In4PAsSb2 [Cm], +2% biaxial strain in the (001) plane by GGA-PBEsol -> longest distance from In to its first shell of neighbours 2.858 Å, strain normal to the (001) plane -1.909 %